First-principles data

With DFT-r2SCAN, we obtain for YInGe2O7 (C2) an average high-frequency dielectric constant of 3.439 and a n∞ (orientational average) of 1.854.
With BEEF-vdW, we obtain for tetragonal TaW2Ti2 (I4/mmm) a DOS within ~0.2 eV of EF of 1.391 states/eV per atom.
Calculations on orthorhombic Bi4O4TeS (Cmmm) with r2SCAN+rVV10 yield an average volume per atom of 19 Å3/atom.
Calculations on Al6PAs5 (P-4m2) (at 4 GPa) with DFT-HSE06 yield a theoretical smallest direct gap of 2.036 eV.
Calculations on trigonal In6P3AsSb2 (P3m1) with HISS yield a theoretical smallest direct gap of 0.354 eV and a hole effective mass (harmonic mean over directions) of 0.140 m_e.
With DFT-r2SCAN, we obtain for orthorhombic ZrMoSi (Pnma) an incompressibility of 188 GPa.
Calculations on tetragonal TiHf2Ga (P4/mmm) with DFT-r2SCAN yield a heat of formation of -0.3 eV atom⁻¹.
With GFN1-xTB (tight binding), we obtain for orthorhombic Ga3InP3Sb (Amm2) an arithmetic mean of the Voigt and Reuss shear moduli of 31.46 GPa, a Young's modulus E in the Hill approximation of 82.09 GPa, a polycrystalline Poisson's ratio ν (Hill average) of 0.305, a theoretical Vickers hardness (Hv, empirical model) of 4.751 GPa, a longitudinal sound velocity vl (polycrystalline) of 4.939 km/s and a polycrystalline shear wave velocity of 2.618 km/s.
Calculations on tetragonal PbGeO4 (P-42_1m) with DFT-PBEsol yield a min. optical phonon freq. at Γ (imag. as negative) of 73.52 cm⁻¹.
With DFT-PBEsol, we obtain for tetragonal W2VSi2 (P4/mbm) a heat of formation of -0.2 eV atom⁻¹.
Calculations on rhombohedral CdMg4S2Se3 (R3m) with DFT-PBEsol yield an elastic Debye temperature θD of 249.6 K.
With DFT-HSE06, we obtain for tetragonal Ta2Pb (I4/mmm) (-3.6% biaxial strain in the (110) plane) (remark: without LO-TO splitting) a highest phonon wavenumber at q = 0 (without LO–TO splitting) of 196 cm⁻¹.
With N12, we obtain for AgAlSiS4 (I-4) (+0.5% biaxial strain in the (001) plane) a strain-induced change in total energy of 0.034 meV per atom and a mean in-plane normal stress in the tension-positive convention of 0.199 GPa.
With HSE06+BSE, we obtain for cubic double perovskite Ba2ZnWO6 a ground-state direct-exciton binding energy of 0.925 eV, a lowest dipole-allowed exciton energy of 4.110 eV and a n_BSE(589 nm) of 2.276.
With DFT (LDA), we obtain for cubic ScRhNiCd (F-43m) a heat of formation of -0.5 eV atom⁻¹.
With DFT-HSE06, we obtain for TaCuGaAl (Pmmm) a min. optical phonon freq. at Γ (imag. as negative) of 125.6 cm⁻¹.
With DFT-HSE06, we obtain for ZnTlAlSe3Te (P1) (-0.5% biaxial strain in the (001) plane) a min. optical phonon freq. at Γ (imag. as negative) of 57.87 cm⁻¹.
With DFT-PBEsol, we obtain for rhombohedral CdCN2 (R-3m) (+2.4% shear strain between [11-20] and [1-100]) a total (electronic + ionic) dielectric constant of 12.
Calculations on tetragonal TiNbMoAl5 (P4/mmm) with HSEsol yield a DOS within ~0.2 eV of EF of 0.365 states/eV per atom.
With DFT-PBEsol, we obtain for Ti3PtZn2 (P4mm) a theoretical bandgap of 0.0 eV.
With SevenNet-0 (machine-learned potential), we obtain for rhombohedral RbZn2BO3Cl2 (R32) (at 1.5 GPa) an average volume per atom of 21 Å3/atom.
With DFT-PBEsol, we obtain for tetragonal ZnAlGaSe4 (I-4) a second-order elastic constant C33 of 67.41 GPa, a second-order elastic constant C44 of 36.10 GPa, a highest zone-center phonon frequency of the computed cell of 366.1 cm⁻¹, a ZnAl2Se4–ZnGa2Se4 mixing energy (I-4 endmembers as reference) of 1.644 meV per atom, a polycrystalline Poisson's ratio ν (Hill average) of 0.248 and a longitudinal sound velocity vl (polycrystalline) of 3.993 km/s.
Calculations on monoclinic Cs2CaCd2S4 (C2/m) with BEEF-vdW yield a heat of formation of -1.3 eV atom⁻¹.
With SCAN, we obtain for InGa2AlSb4 (Amm2) (remark: doubtful: the gap is so narrow that the bands may be crossed or inverted) a theoretical bandgap of 0.0 eV.